Simulation summary

Compound  Symmetry  Method  Result
Tl2MnGeBr6  R-3  r2SCAN+U+rVV10 shifted to the HSE06 gap  refractive index extrapolated to infinite wavelength 2.26; high-frequency dielectric constant 5.11; index of refraction at 589 nm 2.39; long-wavelength refractive-index anisotropy 0.056; optical birefringence at 589 nm 0.063; V-number 12
NaSrLaH6  P3  r2SCAN shifted to the HSE06 gap  refractive index extrapolated to infinite wavelength 1.94; high-frequency dielectric constant 3.78; index of refraction at 589 nm 2.02; long-wavelength refractive-index anisotropy 0.019; optical birefringence at 589 nm 0.013; V-number 19
Sc4TiO4Se4  C2/m  r2SCAN shifted to the HSE06 gap  refractive index extrapolated to infinite wavelength 3.37; high-frequency dielectric constant 11.3; index of refraction at 589 nm 3.01; long-wavelength refractive-index anisotropy 1.589; optical birefringence at 589 nm 0.514; photon energy at which the direct absorption coefficient reaches 1 μm⁻¹ 0.79 eV
NiCoTeO6  P42nm  r2SCAN+U shifted to the HSE06 gap  refractive index extrapolated to infinite wavelength 3.50; high-frequency dielectric constant 12.2; index of refraction at 589 nm 2.26; long-wavelength refractive-index anisotropy 0.279; optical birefringence at 589 nm 0.200; photon energy at which the direct absorption coefficient reaches 1 μm⁻¹ 0.94 eV